Simulation summary

According to r2SCAN+rVV10, the (010) surface plane of orthorhombic Ca-Ni-Zn compound Ca3Ni3Zn (space group Cmcm, no. 63) (nonmagnetic calculation) has a work function of 2.47 eV.

At the r2SCAN level, the (01-18) surface plane of rhombohedral Na-Cu-In compound Na2CuIn2 (space group R-3m, no. 166) shows a work function of 2.95 eV.